Calculated properties

Q: What does ωB97M-V//ωB97X-D3(BJ) give for gaseous CoCp(NCMe) (name: (acetonitrile)(cyclopentadienyl)cobalt) (remark: not checked against measurements; a ground state's spin is unsure; the ion may have a lower form)?
A: The EA_ad is 0.82 eV.

Q: What does G0W0@ωB97X-D3(BJ)//ωB97X-D3(BJ) give for gaseous MoCp(OMe) (name: (cyclopentadienyl)(methoxo)molybdenum) (remark: not checked against measurements)?
A: The ionization energy of occupied level 13, counted from the highest, degenerate levels grouped is 18.0 eV, the ionization energy of occupied level 14, counted from the highest, degenerate levels grouped is 21.8 eV, the ionization energy of occupied level 15, counted from the highest, degenerate levels grouped is 22.5 eV, the ionization energy of occupied level 16, counted from the highest, degenerate levels grouped is 26.8 eV and the ionization energy of occupied level 17, counted from the highest, degenerate levels grouped is 29.9 eV.

Task: estimate the r2SCAN+rVV10 result for the band of the scissor of NH2 bonded to Hf and Si (2 modes per cell) at the reacting site after the step N-H* + N-Hf(NH2)3* → (N)2Hf(NH2)2* + NH3 (earlier: HfCl4 binds at N-H and loses Cl as HCl, then NH3 replaces the grafted group's Cl with NH2, releasing HCl (three times)) on β-Si3N4(0001) with 6.0 NH2 and 6.0 NH per nm² (1.5 nm² cell) (remark: such values missed their lab check in r2SCAN+rVV10; the product may have lower forms).
Answer: harmonic vibrational frequency of the band's lowest mode 1553 1/cm, position of the band's highest-lying mode in the harmonic approximation 1568 1/cm, band position in the harmonic approximation with the electric vector perpendicular to the surface 1565 1/cm and harmonic wavenumber ν̃ probed by an in-plane electric field 1557 1/cm

Q: What does LAK on r2SCAN geometries give for a Ga atom (neighbours O at 1.82, 1.86, 1.88 and 1.89 Å; nearest metal Ga at 3.04 Å; 2.93 Å from the defect) at an O vacancy with one H 3.7 Å away (charge 0; as H on metal; the missing O was bonded to 3 Ga; the metals nearest to the vacant site are Ga at 1.7 Å, In at 2.2 Å, In at 2.3 Å, In at 3.0 Å and Ga at 3.4 Å) in amorphous In-Ga-O with In:Ga = 1:2 (remark: a learned potential made the glass; this form is never the stable one in HSE06)?
A: The spin-up minus spin-down s-electron count in the atomic PAW sphere is 0.005 electrons, the l = 1 projected spin population in the atom's PAW augmentation sphere is 0.005 electrons and the atomic d spin population ρ_d within the PAW radius is 0.001 electrons.

Q: What does PBEsol on HSE06 geometries give for interstitial O (charge 0; 1.4 Å into the amorphous SiO2 from the Si/SiO2 interface at the channel's upper face; nearest its centre are O at 0.0 Å, Si at 1.6 Å and Si at 1.6 Å) in a stack of HfO2/SiO2 on Si(001) (remark: atoms' shifts narrowly missed their lab check; one small model of the interface; atoms move off their sites)?
A: The defect-induced initial-state Si 2p CLS of a single atom at 3.4 Å from the centre of the defect is -0.02 eV, the defect-induced initial-state Si 2p CLS of a single atom at 3.6 Å from the centre of the defect is 0.01 eV, the defect-induced initial-state Si 2p CLS of a single atom at 3.9 Å from the centre of the defect is -0.04 eV, the defect-induced initial-state O 1s CLS of a single atom at 4.1 Å from the centre of the defect is 0.00 eV, the defect-induced ΔE_B(Si 2p) (initial state, one atom 4.2 Å from the defect center, 3rd highest of 3 distinct values there) is -0.09 eV and the defect-induced initial-state Si 2p binding-energy shift for one atom 4.2 Å from the defect center (2nd highest value among 3 site types at that distance) is 0.04 eV.

Q: What does HSE06 on r2SCAN geometries give for interstitial Ru at the 90° Shockley partial in cubic silicon (Fd-3m) (Burgers vector 1/6⟨112⟩, line along ⟨110⟩, glide plane (111), core structure: glide set, with the double-period reconstruction, one defect per 15.4 Å of line) (remark: not checked against measurements)?
A: The stable q (core site, E_F − E_V = E_g/2) is 0.00 e, the most stable charge state in the bulk with the Fermi level at mid-gap is 0.00 e, the (+1/0) transition level above the bulk valence band maximum for the defect at the dislocation core is 0.25 eV, the (0/-1) transition level above the bulk valence band maximum for the defect at the dislocation core is 0.84 eV, the bulk defect level (+1/0) above E_v is 0.12 eV and the bulk defect level (0/-1) above E_v is 1.14 eV.

Task: estimate the HSE06 at r2SCAN's lattice result for the complex formed by O-site S and Hf-site Ba in monoclinic hafnium oxide (charge +4, at a 3-fold site of O, C1 symmetry, local vibrational mode: the 3rd highest of 3, mainly a stretch of O-S) (remark: its lab check passed, but had no case like this; may lie within the host's longitudinal optical band).
Answer: ν_harm 890 1/cm

Q: What does transition-state theory on PBEsol with r2SCAN+rVV10's prefactor give for a single Cl adatom on W(100) (remark: the same calculation in r2SCAN+rVV10 missed its lab check on barriers)?
A: The jump rate per path in the next-easiest direction after the easiest at 25 °C is 630000 s⁻¹, the jump rate per path in the next-easiest direction after the easiest at 100 °C is 1.6e+07 s⁻¹, the jump rate per path in the next-easiest direction after the easiest at 250 °C is 6.8e+08 s⁻¹ and the jump rate per path in the next-easiest direction after the easiest at 400 °C is 5.3e+09 s⁻¹.

Task: estimate the hybrid DFT (HSE06) result for the complex formed by Si-site vanadium and C-site Cl in 4H-silicon carbide (4H polytype, charge 0, spin 1, on the quasi-cubic site of C and the quasi-cubic site of Si, about Cs symmetry, nucleus: V with 4 C at 1.98 to 2.46 Å and 1 Cl at 2.35 Å, part of the defect and with the most spin) (remark: not checked against measurements).
Answer: vanadium-51 quadrupolar coupling C_Q -3.95 MHz and electric field gradient asymmetry parameter 0.05

Task: estimate the rev-vdW-DF2//r2SCAN+rVV10 result for the etch reaction MgO(s) + 2 HCl(g) + 2 PEt3(g) → MgCl2(PEt3)2(g) + H2O(g) of MgO bulk (Fm-3m) (remark: only r2SCAN+rVV10 has a lab check's verdict).
Answer: ΔE_rxn per atom removed (overall reaction) -0.84 eV

Task: estimate the PBEsol ΔSCF on HSE06 geometries result for a Ge atom (bonded to 1 Si at 2.40 Å and 2 Ge at 2.46 to 2.51 Å; 3.5 Å from the defect's centre; 3.2 Å into the Si0.5Ge0.5 from the interface) at a Ge vacancy (charge -2; 0.7 Å into the Si0.5Ge0.5 from the interface) in a stack of coherent epitaxial Si0.5Ge0.5 film on Si(001) (remark: atoms' shifts narrowly missed their lab check; one small model of the interface).
Answer: shift in the germanium 2p core-electron binding energy from its mean inside the pristine Si0.5Ge0.5 -0.80 eV, ΔE_init(Ge 2p) relative to the mean binding energy inside defect-free Si0.5Ge0.5 -0.67 eV and final-state contribution to the Ge 2p binding-energy shift relative to the mean line inside defect-free Si0.5Ge0.5 -0.13 eV

Task: estimate the DFT (LDA) result for perovskite BaTiO3 with 1 Mg for Ti and 2 La for Ba in 8 formula units (lowest arrangement found, stress-free, space group Amm2, pseudocubic axes a ≤ b ≤ c) (remark: the same calculation in r2SCAN+rVV10 missed its lab check; functionals disagree on whether it's polar; the cell is polar, so this may be a frozen ferroelectric's response).
Answer: soft phonon frequency for polarization along a 41 1/cm, soft phonon frequency for polarization along b 150 1/cm, wavenumber of the soft transverse optical phonon polarised along c 150 1/cm, relative weight of the soft mode in the phonon part of the permittivity (E ∥ a) 0.91, relative contribution of the soft mode to the lattice dielectric constant along b 0.22 and proportion of the ionic dielectric response along c arising from the soft phonon 0.22

Task: estimate the r2SCAN+rVV10 result for the reaction H(surface) + HCl(g) → Cl(surface) + H2(g) on Ge(110), with one H on each top Ge atom, after replacing 6.6 H per nm² by Cl (1.36 nm² cell) (remark: this method missed its lab check on metals).
Answer: avg. reaction energy, zero to current coverage -0.58 eV and mean energy change of the reaction on going from 4.4 nm⁻² to this coverage -0.36 eV

Task: estimate the r2SCAN ΔSCF on r2SCAN+rVV10 geometries result for a C atom (in C3H10NSi; bonded to 3 H and Si; one of 3 alike) of the adsorbed product of the step SiMe3(NHSiMe3) → SiMe3* + NHSiMe3* on bare TiN(100) surface (coverage 0.86 per nm²) (remark: not checked against measurements; the program warned about the relaxation's electronic state; the product may have lower forms).
Answer: initial-state part of the C 1s shift (relative to C bonded to 3 H and Si in gaseous SiMe3(NHSiMe3), after adding the adsorbate-free surface's work function) -0.08 eV

Q: What does DFT (r2SCAN) give for an O atom (of a hydroxyl; neighbours Zn at 1.98 Å (which has 4 O), In at 2.17 Å (6 O); H at 0.968 Å; 0.97 Å from the defect) at interstitial H (charge -1; as a hydroxyl; nearest metals Zn at 2.4 Å, In at 2.7 Å, In at 3.1 Å, Ga at 3.1 Å and Ga at 3.2 Å) in amorphous In-Ga-Zn oxide (In:Ga:Zn = 4:1:1) (remark: not checked against measurements; a learned potential made the glass; it may ionize in a larger cell; metals trap two of the electrons, and in HSE06 such forms are almost never as stable as charge +1; includes a lasting rearrangement of the glass; without the cell's charged background, about 0.2 eV higher per unit of positive charge; with the core hole its sign may differ)?
A: The initial-state O 1s core-level binding energy shift relative to the O average in the defect-free film is 0.21 eV and the initial-state ΔBE(O 1s) vs. the same atom without the defect is 0.95 eV.

Task: estimate the r2SCAN ΔSCF on r2SCAN+rVV10 geometries result for a Zr atom (bonded to 3 N and 5 C, and to O of the surface) of intact adsorbed ZrCp(NMe2)3 on dried amorphous SiO2, with strained, exposed Si and 1.4 free OH per nm² (coverage 0.69 per nm²) (remark: its lab check passed, but had no case like this; one small patch, and a learned potential made the glass; the surface is metastable, as it has a lower form; partly dissociated, with a bond stretched by over 18%; its calibration, in a metal, may not carry over; at best metastable, as a reacted form is lower; less sure for a transition metal in a compound).
Answer: Zr 3d5/2 core ionization energy (relative to the vacuum level of the surface with no adsorbate, calibrated using one experimental peak) 187.53 eV

Task: estimate the ωB97M-V//ωB97X-D3(BJ) result for the gas-phase ion-pair formation e⁻ + FeCpEt(CO)2 → FeCp(CO)2⁻ + C2H5⁺ + e⁻ (remark: not checked against measurements; the double hybrid and the other functionals disagree).
Answer: thermochemical reaction threshold ΔE(0 K) 8.64 eV

Q: What does r2SCAN-D4/SMD//B3LYP-D4 with 12 explicit outer waters give for the 2-electron reduction of aqueous [AsO2(C2O4)(OH)]²⁻, with uptake of 2 H⁺, to [AsO(C2O4)(OH)]²⁻ and H2O (ligand, in any protonation state: oxalate) (remark: the method's mean absolute error on like measurements is 0.30 V)?
A: The standard redox potential (vs. SHE) is 0.35 V.

Task: estimate the PBE0-D3(BJ)//ωB97X-D3(BJ) result for the gas-phase ligand-exchange reaction SiH2I2 + TiCl4 → SiHClI2 + TiHCl3 (remark: not checked against measurements).
Answer: heat of reaction ΔH at 298 K 86.1 kJ mol⁻¹

Q: What does r2SCAN+rVV10 give for BCl3 on the bare surface of amorphous Al2O3 (coverage 0.90 per nm², intact) (remark: one small patch, and a learned potential made the glass; at best metastable, as a reacted form is lower in r2SCAN+rVV10; a bond of the surface opens)?
A: The q_ads (Bader, net) is -0.03 e and the ΔE_vac on adsorption is 0.28 eV.

Task: estimate the hybrid DFT (HSE06) result for a single nitrogen vacancy near the interface of fully strained Al0.5Ga0.5N on (0001)-oriented GaN (6.0 Å into the Al0.5Ga0.5N from interface 1, the Ga face, (0001), of GaN against Al0.5Ga0.5N, at a site bonded to 2 Al + 2 Ga) (remark: one site in one model; one charge is only metastable; this method missed its lab check).
Answer: thermodynamic charge transition level ε(+1/0) referenced to the GaN valence band maximum 3.37 eV, E_c − E(+1/0), GaN -0.16 eV, thermodynamic charge transition level ε(+1/0) referenced to the Al0.5Ga0.5N valence band maximum 3.60 eV, E_c − E(+1/0), Al0.5Ga0.5N 0.55 eV, thermodynamic charge transition level ε(0/-1) referenced to the GaN valence band maximum 3.65 eV and E_c − E(0/-1), GaN -0.44 eV

Task: estimate the DFT (PBEsol) result for the band of the C-H stretch of CH2 bonded to C and two Rh (the lower in wavenumber of 2 such; one mode per cell) at the reacting site before the step Et* + H* → C2H6 (earlier: C2H6 dissociates at a bond to H) on clean Rh(111) (1.0 nm² cell) (remark: such values missed their lab check in r2SCAN+rVV10).
Answer: ν̃_harm 2157 1/cm

Task: estimate the r2SCAN+rVV10 result for an individual Zr atom on the (100) surface of Au (remark: this method missed its lab check on barriers; the adatom is metastable, as it's lower once it enters or rearranges the surface).
Answer: hopping diffusion barrier E_hop along the lowest-barrier direction 1.410 eV and activation energy for adatom exchange with a surface atom 0.046 eV

Task: estimate the HISS result for La-site Sn in hexagonal lanthanum oxide (P-3m1) (net spin 0 μB at charge +1 and 1 μB at charge 0, in a metastable form at charge +1) (remark: one charge is never the lowest (negative U); such values missed their lab check).
Answer: FWHM at 0 K of the luminescence from electron capture by a centre of charge +1 0.54 eV

Q: What does DD-RSH-CAM give for the Pt interstitial in 1T-hafnium disulfide (P-3m1) (remark: a lower state may be missing; spin-orbit coupling matters here, and is left out; less sure for a partly filled d or f shell; this method missed its lab check)?
A: The transition level (+2/0) above E_v is 0.84 eV and the transition level (+2/0) below E_c is 1.22 eV.

Task: estimate the RPBE + harmonic transition-state theory on rescaled rev-vdW-DF2 geometries and vibrations result for O penetration into Ru(10-11) (1.5 O atoms/nm², from its most stable site up to 2.15 Å deep to that 2.15 to 4.3 Å deep) (remark: the same calculation in rev-vdW-DF2 missed its lab check).
Answer: decimal logarithm of the rate constant k in reciprocal seconds at 200 °C -10.2, decimal logarithm of the rate constant k in reciprocal seconds at 300 °C -6.1 and decimal logarithm of the rate constant k in reciprocal seconds at 400 °C -3.3

Q: What does hybrid DFT (HSE06) give for a C dangling bond (three Si back bonds) near the interface of SiO2 with the polar faces of 4H-SiC (0.8 Å into the 4H-SiC from interface 2, the C face, (000-1), of 4H-SiC against SiO2, total charge +1, reaction: C-F → bare C + F in a nearby bond) (remark: one path at one site in one model; a doubtful saddle; an unconfirmed saddle; not checked against measurements)?
A: The energy of the transition state relative to the neutral passivated site alone and a hole at the valence edge of 4H-SiC is 3.75 eV.

Q: What does ωB97M(2) with measured sublimation enthalpies and rev-vdW-DF2's formation energy of the solid give for the reaction TaH3Cp2(g) + 3 SiH2Cl2(g) → TaSi2(s) + SiCl2(g) + 5 C2H2(g) + 5/2 H2(g) + 4 HCl(g) (remark: the same calculation in ωB97M-V missed its lab check)?
A: The reaction enthalpy at 298 K is 13.97 eV.

Q: What does r2SCAN-D4//ωB97X-D3(BJ) give for the reactant complex of the gas-phase oxidative addition Rh(Me-amd)(CO)2 + HI → RhH(Me-amd)I(CO)2 (singlet; Me-amd: N,N'-dimethylacetamidinate) (remark: not checked against measurements)?
A: The ΔH(298 K) relative to separated reactants is -51.5 kJ mol⁻¹.

Q: What does RPBE give for Ti diffusion along the coincidence interface of Ru(0001) with Si-terminated 3C-SiC(111) (matched at 4:3 surface cells, rotated by 30°, SiC strained by 1.4% and 1.4%) (remark: the same calculation in r2SCAN missed its lab check; an idealized interface)?
A: The solute segregation energy from the preferred site in bulk ruthenium (negative for binding) is -0.89 eV.

Q: What does HSE06 at r2SCAN's lattice give for Mg on Hf's site next to Si on Hf's site in HfZrO4 (Pc) (polar orthorhombic phase, Hf and Zr in alternate (001) planes, charge -2, C1 symmetry, local vibrational mode: the 2nd highest of 3) (remark: its lab check passed, but had no case like this)?
A: The ν_harm is 900 1/cm.

Task: estimate the HSE06-D3(BJ)//r2SCAN+rVV10 result for the etch step *GaF2 + HF(g) → *GaF2-F + H (on 1 N) (HF splitting its H-F bond) on GaN(0001) with F:Ga(top) = 3:4 (1.05 nm² cell) (remark: not checked against measurements; the polar slab has an unscreened field).
Answer: barrier height measured from the adsorbed state 1.47 eV and transition-state energy vs. reactants at infinite separation 0.37 eV